Compound & Symmetry & Functional & Smallest separation between any lanthanum atom and another atom [Å] \\
\hline
LaBa2SbO6 & No. 12 & r2SCAN & 2.365 \\